Calculated properties

Calculations on a surface Ru atom (bonded to 9 Ru, and to Cl of the adsorbate; level with the adsorbate-free surface's top heavy atom; one of 9 alike) beside the adsorbed product of the step MoCl3* → MoCl2* + Cl* (earlier: MoCl5 dissociates at its bond to Cl, then the fragment gives Cl to the face) on bare Ru(0001) (coverage 0.99 per nm²) with PBEsol ΔSCF on r2SCAN+rVV10 geometries (remark: its lab check passed, but had no case like this; the product may have lower forms) yield a Ru 3d5/2 core-level binding energy (CLBE, Fermi-level reference, aligned to one measured peak) of 279.77 eV and a binding energy offset of the ruthenium 3d5/2 photoemission peak from the substrate's own peak of -0.23 eV.